Computed values

[DFT (PBEsol)] monoclinic Au₅Ge (space group C2/m): mean first-shell distance ⟨R⟩ for the Au site = 2.952 Å
[r2SCAN meta-GGA] monoclinic Au₃POSe₃ (space group Cm): mean first-shell distance ⟨R⟩ for the Au site = 2.758 Å